First-principles data

At the DFT (PBEsol) level, the (11-20) surface of VCo2Si3 (R3m) (5.6 Å film) shows a surface formation energy of 2.36 J/m².